First-principles data

Compound & System & Theory & Remark & Result \\
\hline
gaseous Hf(NMe2)2(NEtMe) & name: bis(dimethylamido)(ethylmethylamido)hafnium & G0W0@ωB97X-D3(BJ)//ωB97X-D3(BJ) & not checked against measurements & negative of the energy of occupied level 13 relative to vacuum, counted from the highest, degenerate levels grouped 15.6 eV; negative of the energy of occupied level 14 relative to vacuum, counted from the highest, degenerate levels grouped 16.2 eV; negative of the energy of occupied level 15 relative to vacuum, counted from the highest, degenerate levels grouped 19.1 eV; negative of the energy of occupied level 16 relative to vacuum, counted from the highest, degenerate levels grouped 19.7 eV; negative of the energy of occupied level 17 relative to vacuum, counted from the highest, degenerate levels grouped 21.5 eV; negative of the energy of occupied level 18 relative to vacuum, counted from the highest, degenerate levels grouped 22.7 eV \\
gaseous Si(OMe)2(OEt) & name: ethoxodimethoxosilicon & G0W0@ωB97X-D3(BJ)//ωB97X-D3(BJ) & not checked against measurements & negative of the energy of occupied level 13 relative to vacuum, counted from the highest, degenerate levels grouped 16.0 eV; negative of the energy of occupied level 14 relative to vacuum, counted from the highest, degenerate levels grouped 16.7 eV; negative of the energy of occupied level 15 relative to vacuum, counted from the highest, degenerate levels grouped 16.7 eV; negative of the energy of occupied level 16 relative to vacuum, counted from the highest, degenerate levels grouped 17.9 eV; negative of the energy of occupied level 17 relative to vacuum, counted from the highest, degenerate levels grouped 20.6 eV; negative of the energy of occupied level 18 relative to vacuum, counted from the highest, degenerate levels grouped 22.6 eV \\
gaseous Hf(SiMe3)Cl3 & name: trichloro(trimethylsilyl)hafnium & G0W0@ωB97X-D3(BJ)//ωB97X-D3(BJ) & not checked against measurements & negative of the energy of occupied level 13 relative to vacuum, counted from the highest, degenerate levels grouped 24.8 eV \\
gaseous Mo(MeCp)(CO)2(NO) & name: dicarbonyl(methylcyclopentadienyl)(nitrosyl)molybdenum & G0W0@ωB97X-D3(BJ)//ωB97X-D3(BJ) & not checked against measurements & negative of the energy of occupied level 13 relative to vacuum, counted from the highest, degenerate levels grouped 16.2 eV; negative of the energy of occupied level 14 relative to vacuum, counted from the highest, degenerate levels grouped 17.3 eV; negative of the energy of occupied level 15 relative to vacuum, counted from the highest, degenerate levels grouped 18.2 eV; negative of the energy of occupied level 16 relative to vacuum, counted from the highest, degenerate levels grouped 18.4 eV; negative of the energy of occupied level 17 relative to vacuum, counted from the highest, degenerate levels grouped 18.6 eV; negative of the energy of occupied level 18 relative to vacuum, counted from the highest, degenerate levels grouped 20.9 eV \\
gaseous ZrCl(OMe)3 & name: chlorotrimethoxozirconium & G0W0@ωB97X-D3(BJ)//ωB97X-D3(BJ) & not checked against measurements & negative of the energy of occupied level 13 relative to vacuum, counted from the highest, degenerate levels grouped 37.7 eV \\
gaseous GeMe3(SiCl3) & name: trimethyl(trichlorosilyl)germane & G0W0@ωB97X-D3(BJ)//ωB97X-D3(BJ) & not checked against measurements & negative of the energy of occupied level 13 relative to vacuum, counted from the highest, degenerate levels grouped 22.3 eV; negative of the energy of occupied level 14 relative to vacuum, counted from the highest, degenerate levels grouped 23.2 eV; negative of the energy of occupied level 15 relative to vacuum, counted from the highest, degenerate levels grouped 25.1 eV; negative of the energy of occupied level 16 relative to vacuum, counted from the highest, degenerate levels grouped 26.1 eV \\
gaseous IrS2 & name: iridium disulfide & G0W0@ωB97X-D3(BJ)//ωB97X-D3(BJ) & not checked against measurements; spin-contaminated & negative of the energy of occupied level 13 relative to vacuum, counted from the highest, degenerate levels grouped 13.6 eV; negative of the energy of occupied level 14 relative to vacuum, counted from the highest, degenerate levels grouped 13.9 eV; negative of the energy of occupied level 15 relative to vacuum, counted from the highest, degenerate levels grouped 21.5 eV; negative of the energy of occupied level 16 relative to vacuum, counted from the highest, degenerate levels grouped 22.2 eV \\
gaseous MoF3Cl3 & name: trichlorotrifluoromolybdenum & G0W0@ωB97X-D3(BJ)//ωB97X-D3(BJ) & not checked against measurements & negative of the energy of occupied level 13 relative to vacuum, counted from the highest, degenerate levels grouped 17.6 eV; negative of the energy of occupied level 14 relative to vacuum, counted from the highest, degenerate levels grouped 18.6 eV; negative of the energy of occupied level 15 relative to vacuum, counted from the highest, degenerate levels grouped 25.6 eV; negative of the energy of occupied level 16 relative to vacuum, counted from the highest, degenerate levels grouped 26.0 eV; negative of the energy of occupied level 17 relative to vacuum, counted from the highest, degenerate levels grouped 36.4 eV; negative of the energy of occupied level 18 relative to vacuum, counted from the highest, degenerate levels grouped 37.2 eV \\
gaseous Ti(OtBu)3 & name: tris(tert-butoxo)titanium & G0W0@ωB97X-D3(BJ)//ωB97X-D3(BJ) & not checked against measurements & negative of the energy of occupied level 13 relative to vacuum, counted from the highest, degenerate levels grouped 18.1 eV; negative of the energy of occupied level 14 relative to vacuum, counted from the highest, degenerate levels grouped 18.4 eV; negative of the energy of occupied level 15 relative to vacuum, counted from the highest, degenerate levels grouped 22.3 eV; negative of the energy of occupied level 16 relative to vacuum, counted from the highest, degenerate levels grouped 24.5 eV; negative of the energy of occupied level 17 relative to vacuum, counted from the highest, degenerate levels grouped 29.7 eV \\
gaseous NiS & name: nickel monosulfide & G0W0@ωB97X-D3(BJ)//ωB97X-D3(BJ) & not checked against measurements & negative of the energy of occupied level 13 relative to vacuum, counted from the highest, degenerate levels grouped 20.7 eV \\
gaseous Ti(C5Me5)(OMe)3 & name: trimethoxo(pentamethylcyclopentadienyl)titanium & G0W0@ωB97X-D3(BJ)//ωB97X-D3(BJ) & not checked against measurements & negative of the energy of occupied level 13 relative to vacuum, counted from the highest, degenerate levels grouped 14.0 eV; negative of the energy of occupied level 14 relative to vacuum, counted from the highest, degenerate levels grouped 14.2 eV; negative of the energy of occupied level 15 relative to vacuum, counted from the highest, degenerate levels grouped 14.4 eV; negative of the energy of occupied level 16 relative to vacuum, counted from the highest, degenerate levels grouped 14.5 eV; negative of the energy of occupied level 17 relative to vacuum, counted from the highest, degenerate levels grouped 14.7 eV; negative of the energy of occupied level 18 relative to vacuum, counted from the highest, degenerate levels grouped 15.0 eV \\
gaseous Cr(CO)5(CNMe) & name: pentacarbonyl(methyl isocyanide)chromium & G0W0@ωB97X-D3(BJ)//ωB97X-D3(BJ) & not checked against measurements & negative of the energy of occupied level 13 relative to vacuum, counted from the highest, degenerate levels grouped 19.2 eV; negative of the energy of occupied level 14 relative to vacuum, counted from the highest, degenerate levels grouped 25.4 eV; negative of the energy of occupied level 15 relative to vacuum, counted from the highest, degenerate levels grouped 30.2 eV; negative of the energy of occupied level 16 relative to vacuum, counted from the highest, degenerate levels grouped 34.2 eV \\
gaseous Ir(allyl)(CO) & name: (allyl)(carbonyl)iridium & G0W0@ωB97X-D3(BJ)//ωB97X-D3(BJ) & not checked against measurements & negative of the energy of occupied level 13 relative to vacuum, counted from the highest, degenerate levels grouped 18.4 eV; negative of the energy of occupied level 14 relative to vacuum, counted from the highest, degenerate levels grouped 19.1 eV; negative of the energy of occupied level 15 relative to vacuum, counted from the highest, degenerate levels grouped 22.1 eV; negative of the energy of occupied level 16 relative to vacuum, counted from the highest, degenerate levels grouped 25.7 eV; negative of the energy of occupied level 17 relative to vacuum, counted from the highest, degenerate levels grouped 33.9 eV \\
gaseous ZrCl2(OEt) & name: dichloro(ethoxo)zirconium & G0W0@ωB97X-D3(BJ)//ωB97X-D3(BJ) & not checked against measurements & negative of the energy of occupied level 13 relative to vacuum, counted from the highest, degenerate levels grouped 24.1 eV; negative of the energy of occupied level 14 relative to vacuum, counted from the highest, degenerate levels grouped 24.5 eV; negative of the energy of occupied level 15 relative to vacuum, counted from the highest, degenerate levels grouped 30.7 eV; negative of the energy of occupied level 16 relative to vacuum, counted from the highest, degenerate levels grouped 37.2 eV; negative of the energy of occupied level 17 relative to vacuum, counted from the highest, degenerate levels grouped 38.0 eV \\
gaseous SiH2(py) & name: dihydrido(pyridine)silicon & G0W0@ωB97X-D3(BJ)//ωB97X-D3(BJ) & - & negative of the energy of occupied level 13 relative to vacuum, counted from the highest, degenerate levels grouped 19.0 eV \\
gaseous SnH2(iPr) & name: dihydrido(isopropyl)tin & G0W0@ωB97X-D3(BJ)//ωB97X-D3(BJ) & not checked against measurements & negative of the energy of occupied level 13 relative to vacuum, counted from the highest, degenerate levels grouped 16.5 eV; negative of the energy of occupied level 14 relative to vacuum, counted from the highest, degenerate levels grouped 19.2 eV; negative of the energy of occupied level 15 relative to vacuum, counted from the highest, degenerate levels grouped 22.4 eV; negative of the energy of occupied level 16 relative to vacuum, counted from the highest, degenerate levels grouped 24.8 eV \\
gaseous MoCpBr & name: bromo(cyclopentadienyl)molybdenum & G0W0@ωB97X-D3(BJ)//ωB97X-D3(BJ) & not checked against measurements & negative of the energy of occupied level 13 relative to vacuum, counted from the highest, degenerate levels grouped 18.2 eV; negative of the energy of occupied level 14 relative to vacuum, counted from the highest, degenerate levels grouped 18.6 eV; negative of the energy of occupied level 15 relative to vacuum, counted from the highest, degenerate levels grouped 22.9 eV; negative of the energy of occupied level 16 relative to vacuum, counted from the highest, degenerate levels grouped 23.2 eV; negative of the energy of occupied level 17 relative to vacuum, counted from the highest, degenerate levels grouped 27.5 eV \\
gaseous IrH(PF3)2 & name: hydridobis(trifluorophosphine)iridium & G0W0@ωB97X-D3(BJ)//ωB97X-D3(BJ) & not checked against measurements & negative of the energy of occupied level 13 relative to vacuum, counted from the highest, degenerate levels grouped 22.6 eV; negative of the energy of occupied level 14 relative to vacuum, counted from the highest, degenerate levels grouped 38.3 eV; negative of the energy of occupied level 15 relative to vacuum, counted from the highest, degenerate levels grouped 39.8 eV \\
gaseous ZrCl3(dmp) & name: trichloro(3-dimethylaminopropyl)zirconium & G0W0@ωB97X-D3(BJ)//ωB97X-D3(BJ) & not checked against measurements & negative of the energy of occupied level 13 relative to vacuum, counted from the highest, degenerate levels grouped 15.0 eV; negative of the energy of occupied level 14 relative to vacuum, counted from the highest, degenerate levels grouped 15.8 eV; negative of the energy of occupied level 15 relative to vacuum, counted from the highest, degenerate levels grouped 16.4 eV; negative of the energy of occupied level 16 relative to vacuum, counted from the highest, degenerate levels grouped 17.4 eV; negative of the energy of occupied level 17 relative to vacuum, counted from the highest, degenerate levels grouped 19.4 eV; negative of the energy of occupied level 18 relative to vacuum, counted from the highest, degenerate levels grouped 20.9 eV \\
gaseous Ru(CO)3(thf) & name: tricarbonyl(tetrahydrofuran)ruthenium & G0W0@ωB97X-D3(BJ)//ωB97X-D3(BJ) & not checked against measurements & negative of the energy of occupied level 13 relative to vacuum, counted from the highest, degenerate levels grouped 15.1 eV; negative of the energy of occupied level 14 relative to vacuum, counted from the highest, degenerate levels grouped 15.4 eV; negative of the energy of occupied level 15 relative to vacuum, counted from the highest, degenerate levels grouped 15.8 eV; negative of the energy of occupied level 16 relative to vacuum, counted from the highest, degenerate levels grouped 16.1 eV; negative of the energy of occupied level 17 relative to vacuum, counted from the highest, degenerate levels grouped 17.9 eV; negative of the energy of occupied level 18 relative to vacuum, counted from the highest, degenerate levels grouped 18.0 eV \\
gaseous GeCl2(NH2) & name: amidodichlorogermanium & G0W0@ωB97X-D3(BJ)//ωB97X-D3(BJ) & not checked against measurements & negative of the energy of occupied level 13 relative to vacuum, counted from the highest, degenerate levels grouped 17.7 eV; negative of the energy of occupied level 14 relative to vacuum, counted from the highest, degenerate levels grouped 18.1 eV; negative of the energy of occupied level 15 relative to vacuum, counted from the highest, degenerate levels grouped 24.8 eV; negative of the energy of occupied level 16 relative to vacuum, counted from the highest, degenerate levels grouped 25.4 eV; negative of the energy of occupied level 17 relative to vacuum, counted from the highest, degenerate levels grouped 27.5 eV \\
gaseous In(SH)2 & name: bis(sulfanyl)indium & G0W0@ωB97X-D3(BJ)//ωB97X-D3(BJ) & not checked against measurements & negative of the energy of occupied level 13 relative to vacuum, counted from the highest, degenerate levels grouped 25.0 eV \\
gaseous SiF2(OiPr) & name: difluoro(isopropoxo)silicon & G0W0@ωB97X-D3(BJ)//ωB97X-D3(BJ) & not checked against measurements & negative of the energy of occupied level 13 relative to vacuum, counted from the highest, degenerate levels grouped 16.3 eV; negative of the energy of occupied level 14 relative to vacuum, counted from the highest, degenerate levels grouped 16.3 eV; negative of the energy of occupied level 15 relative to vacuum, counted from the highest, degenerate levels grouped 16.8 eV; negative of the energy of occupied level 16 relative to vacuum, counted from the highest, degenerate levels grouped 17.6 eV; negative of the energy of occupied level 17 relative to vacuum, counted from the highest, degenerate levels grouped 17.8 eV; negative of the energy of occupied level 18 relative to vacuum, counted from the highest, degenerate levels grouped 19.2 eV \\
gaseous ZrCpCl3 & name: trichloro(cyclopentadienyl)zirconium & G0W0@ωB97X-D3(BJ)//ωB97X-D3(BJ) & not checked against measurements & negative of the energy of occupied level 13 relative to vacuum, counted from the highest, degenerate levels grouped 28.0 eV; negative of the energy of occupied level 14 relative to vacuum, counted from the highest, degenerate levels grouped 38.0 eV \\